[GFN1-xTB (tight binding)] trigonal GeSi2 (P-3m1), +2.4% uniaxial strain along [1-100], other dimensions held (remark: without LO-TO splitting): highest phonon wavenumber at q = 0 (without LO–TO splitting) = 415 cm⁻¹
[DFT (PBEsol)] rhombohedral ordered Sc0.5In0.5N (R-3m), +3.6% biaxial strain in the (0001) plane, other dimensions held: calculated bandgap = 1.6 eV